Compound; Space group; Method; Result
GaZn2CuY4; R-3m, #166; DFT (r2SCAN); "ε_2 at 0.5 eV excluding the intraband (Drude) term 28; ε_2 at 0.75 eV excluding the intraband (Drude) term 12; ε_2 at 1 eV excluding the intraband (Drude) term 9.0; ε_2 at 1.25 eV excluding the intraband (Drude) term 14; ε_2 at 1.5 eV excluding the intraband (Drude) term 19; ε_2 at 2 eV excluding the intraband (Drude) term 17"
SrAg2ZnGa; Imm2; DFT (r2SCAN); "ε_2 at 3 eV excluding the intraband (Drude) term 4.5; ε_2 at 5 eV excluding the intraband (Drude) term 4.1"